crystal; symmetry; functional; result
Cs5LiAs2; P63/mmc; r2SCAN+rVV10; "number of 5p electrons per cesium atom in filled states 5.9; occupied Cs 5p band center relative to the valence band maximum -10.01 eV; number of 4s electrons per arsenic atom in filled states 1.8; occupied As 4s band center relative to the valence band maximum -8.57 eV; number of 4p electrons per arsenic atom in filled states 4.8; occupied As 4p band center relative to the valence band maximum -0.58 eV"
BaMg₃Ir; Pm3̄m, no. 221; r2SCAN meta-GGA; "number of 5p electrons per barium atom in filled states 6.0; occupied Ba 5p band centre relative to EF -14.38 eV; number of 5d electrons per iridium atom in filled states 8.9; occupied Ir 5d band centre relative to EF -2.15 eV"
Sr₃Pt₃Ga₈; Immm, no. 71; r2SCAN meta-GGA; "number of 5d electrons per platinum atom in filled states 9.1; occupied Pt 5d band centre relative to EF -3.38 eV; number of 4s electrons per gallium atom in filled states 1.2; occupied Ga 4s band centre relative to EF -6.46 eV; number of 4p electrons per gallium atom in filled states 2.3; occupied Ga 4p band centre relative to EF -3.13 eV"
PdPt₁₂Cu₃; P4/mmm, no. 123; r2SCAN meta-GGA; "number of 4d electrons per palladium atom in filled states 9.3; occupied Pd 4d band centre relative to EF -2.78 eV; number of 5d electrons per platinum atom in filled states 9.0; occupied Pt 5d band centre relative to EF -3.40 eV; number of 3d electrons per copper atom in filled states 9.7; occupied Cu 3d band centre relative to EF -2.28 eV"
Rb2NiMnSe4; Fddd; r2SCAN+rVV10; "number of 4p electrons per rubidium atom in filled states 6.0; occupied Rb 4p band centre relative to EF -10.87 eV; number of 3d electrons per nickel atom in filled states 8.5; occupied Ni 3d band centre relative to EF -2.44 eV; number of 3d electrons per manganese atom in filled states 5.4; occupied Mn 3d band centre relative to EF -2.80 eV"
LaFeNiP2; I-4m2; r2SCAN meta-GGA; "number of 5d electrons per lanthanum atom in filled states 2.2; number of 4f electrons per lanthanum atom in filled states 0.2; occupied La 4f band centre relative to EF -1.94 eV; number of 3d electrons per iron atom in filled states 6.8; occupied Fe 3d band centre relative to EF -2.71 eV; number of 3d electrons per nickel atom in filled states 8.9"
Cs₃Na₂UCl₉; P3̄m1, no. 164; r2SCAN+U; "number of 5p electrons per cesium atom in filled states 6.0; occupied Cs 5p band center relative to the valence band maximum -6.68 eV; number of 6d electrons per uranium atom in filled states 2.2; number of 5f electrons per uranium atom in filled states 2.8; occupied U 5f band center relative to the valence band maximum -0.83 eV; number of 3p electrons per chlorine atom in filled states 5.6"
LaAu₄Ga₂Al; R3̄m, no. 166; r2SCAN meta-GGA; "number of 4s electrons per gallium atom in filled states 1.4; occupied Ga 4s band centre relative to EF -6.39 eV; number of 4p electrons per gallium atom in filled states 2.3; occupied Ga 4p band centre relative to EF -3.46 eV; number of 3p electrons per aluminum atom in filled states 2.3; occupied Al 3p band centre relative to EF -4.83 eV"
Mg₃Pd₂Ga; P4/mmm, no. 123; r2SCAN meta-GGA; "number of 4d electrons per palladium atom in filled states 9.7; occupied Pd 4d band centre relative to EF -3.27 eV; number of 4s electrons per gallium atom in filled states 1.6; occupied Ga 4s band centre relative to EF -6.03 eV; number of 4p electrons per gallium atom in filled states 2.8; occupied Ga 4p band centre relative to EF -3.01 eV"
Sr₃Ce₂UP₆; C2/m, no. 12; r2SCAN+rVV10; "number of 3p electrons per phosphorus atom in filled states 4.1; occupied P 3p band centre relative to EF -1.82 eV"
BaY₂NiO₅; Immm, no. 71; r2SCAN+U; "number of 5p electrons per barium atom in filled states 5.9; occupied Ba 5p band center relative to the valence band maximum -11.84 eV; number of 4d electrons per yttrium atom in filled states 1.3; occupied Y 4d band center relative to the valence band maximum -3.05 eV; number of 3d electrons per nickel atom in filled states 8.2; occupied Ni 3d band center relative to the valence band maximum -2.92 eV"
Sc₆Bi₂Sb₃Te; C2/m, no. 12; r2SCAN+rVV10; "number of 5p electrons per tellurium atom in filled states 4.7; occupied Te 5p band centre relative to EF -4.19 eV"
Fr₃Ca₂I₂Cl₅; I4/mmm, no. 139; r2SCAN+rVV10; "number of 5p electrons per iodine atom in filled states 5.7; occupied I 5p band center relative to the valence band maximum -0.41 eV; number of 3p electrons per chlorine atom in filled states 5.8; occupied Cl 3p band center relative to the valence band maximum -2.04 eV"
PtIn₁₀S₁₀; Pbam, no. 55; r2SCAN+rVV10; "number of 5d electrons per platinum atom in filled states 8.9; occupied Pt 5d band center relative to the valence band maximum -2.99 eV; number of 5s electrons per indium atom in filled states 1.1; occupied In 5s band center relative to the valence band maximum -4.83 eV; number of 5p electrons per indium atom in filled states 1.5; number of 3p electrons per sulfur atom in filled states 4.6"
Cs₂PdH₄; P4₂/mnm, no. 136; r2SCAN+rVV10; "number of 5p electrons per cesium atom in filled states 6.0; occupied Cs 5p band center relative to the valence band maximum -7.57 eV; number of 4d electrons per palladium atom in filled states 9.3; occupied Pd 4d band center relative to the valence band maximum -1.14 eV; number of 1s electrons per hydrogen atom in filled states 1.3; occupied H 1s band center relative to the valence band maximum -1.64 eV"
MgFe11O18; P1; r2SCAN+U; "number of 3d electrons per iron atom in filled states 5.7; occupied Fe 3d band center relative to the valence band maximum -5.62 eV; number of 2p electrons per oxygen atom in filled states 5.2; occupied O 2p band center relative to the valence band maximum -2.98 eV"
Sr₃ScAs₃; Pnma, no. 62; r2SCAN+rVV10; "number of 3d electrons per scandium atom in filled states 1.7; number of 4s electrons per arsenic atom in filled states 1.7; occupied As 4s band center relative to the valence band maximum -9.24 eV; number of 4p electrons per arsenic atom in filled states 4.7; occupied As 4p band center relative to the valence band maximum -1.15 eV"
NiRh2Ir3; C2/c; r2SCAN meta-GGA; "number of 3d electrons per nickel atom in filled states 8.7; occupied Ni 3d band centre relative to EF -2.09 eV; number of 4d electrons per rhodium atom in filled states 8.2; occupied Rh 4d band centre relative to EF -3.24 eV; number of 5d electrons per iridium atom in filled states 7.8; occupied Ir 5d band centre relative to EF -3.79 eV"
Cu3O2(SeO4); Cmcm; r2SCAN+U; "number of 3d electrons per copper atom in filled states 9.2; occupied Cu 3d band center relative to the valence band maximum -3.63 eV; number of 4p electrons per selenium atom in filled states 1.4; occupied Se 4p band center relative to the valence band maximum -6.78 eV; number of 2p electrons per oxygen atom in filled states 5.0; occupied O 2p band center relative to the valence band maximum -3.64 eV"
NaTlSn2I6; R3; r2SCAN+rVV10; "number of 5p electrons per iodine atom in filled states 5.3; occupied I 5p band center relative to the valence band maximum -2.52 eV"
KTiVF₆; C2/c, no. 15; r2SCAN+U; "number of 3p electrons per potassium atom in filled states 6.0; occupied K 3p band center relative to the valence band maximum -13.59 eV; number of 3d electrons per titanium atom in filled states 1.9; occupied Ti 3d band center relative to the valence band maximum -4.11 eV; number of 3d electrons per vanadium atom in filled states 3.4; occupied V 3d band center relative to the valence band maximum -0.72 eV"
Ba₃Pt₂Sb₄; C2/m, no. 12; r2SCAN+rVV10; "number of 5p electrons per antimony atom in filled states 4.0; occupied Sb 5p band centre relative to EF -2.91 eV"
C₁₆H₁₈FNO₂; C2, no. 5; r2SCAN+rVV10; "number of 2p electrons per carbon atom in filled states 2.8; occupied C 2p band center relative to the valence band maximum -4.60 eV; number of 1s electrons per hydrogen atom in filled states 0.7; occupied H 1s band center relative to the valence band maximum -5.61 eV; number of 2p electrons per oxygen atom in filled states 4.7; occupied O 2p band center relative to the valence band maximum -2.78 eV"
orthorhombic perovskite EuRhO₃; -; r2SCAN meta-GGA; "number of 5d electrons per europium atom in filled states 1.1; occupied Eu 5d band center relative to the valence band maximum -4.36 eV; number of 4f electrons per europium atom in filled states 6.3; occupied Eu 4f band center relative to the valence band maximum -1.08 eV; number of 4d electrons per rhodium atom in filled states 7.2; occupied Rh 4d band center relative to the valence band maximum -2.90 eV"
YCuAl₂; R3̄m, no. 166; r2SCAN meta-GGA; "number of 4d electrons per yttrium atom in filled states 2.2; occupied Y 4d band centre relative to EF -1.94 eV; number of 3d electrons per copper atom in filled states 9.7; occupied Cu 3d band centre relative to EF -3.50 eV; number of 3p electrons per aluminum atom in filled states 2.5; occupied Al 3p band centre relative to EF -3.13 eV"
La₂EuS₄; I4̄2d, no. 122; r2SCAN meta-GGA; "number of 3p electrons per sulfur atom in filled states 4.6; occupied S 3p band center relative to the valence band maximum -3.75 eV"
MgZrNiPt; F4̄3m, no. 216; r2SCAN meta-GGA; "number of 4d electrons per zirconium atom in filled states 3.3; occupied Zr 4d band centre relative to EF -2.81 eV; number of 3d electrons per nickel atom in filled states 8.9; occupied Ni 3d band centre relative to EF -1.94 eV; number of 5d electrons per platinum atom in filled states 9.0; occupied Pt 5d band centre relative to EF -4.03 eV"
AgPuBr6; C2/m; r2SCAN+rVV10; "number of 4d electrons per silver atom in filled states 9.6; occupied Ag 4d band center relative to the valence band maximum -3.44 eV; number of 6d electrons per plutonium atom in filled states 2.3; number of 5f electrons per plutonium atom in filled states 5.0; occupied Pu 5f band center relative to the valence band maximum -1.26 eV; number of 4p electrons per bromine atom in filled states 5.2"
BaMg₂Cl₆; P3̄1m, no. 162; r2SCAN+rVV10; "number of 5p electrons per barium atom in filled states 6.0; occupied Ba 5p band center relative to the valence band maximum -10.38 eV; number of 3p electrons per chlorine atom in filled states 5.8; occupied Cl 3p band center relative to the valence band maximum -1.12 eV"
CaRhZnGa₂; I4̄m2, no. 119; r2SCAN meta-GGA; "number of 4p electrons per gallium atom in filled states 2.7; occupied Ga 4p band centre relative to EF -2.77 eV"
ScTiCo₄Al₂; P4/mmm, no. 123; r2SCAN meta-GGA; "number of 3d electrons per scandium atom in filled states 2.1; occupied Sc 3d band centre relative to EF -2.21 eV; number of 3d electrons per titanium atom in filled states 2.9; occupied Ti 3d band centre relative to EF -2.19 eV; number of 3d electrons per cobalt atom in filled states 7.9; occupied Co 3d band centre relative to EF -1.87 eV"
LaPd4Si2; P42/mnm; r2SCAN meta-GGA; "number of 5d electrons per lanthanum atom in filled states 2.2; occupied La 5d band centre relative to EF -2.91 eV; number of 4f electrons per lanthanum atom in filled states 0.2; occupied La 4f band centre relative to EF -2.23 eV; number of 4d electrons per palladium atom in filled states 9.2; occupied Pd 4d band centre relative to EF -3.43 eV"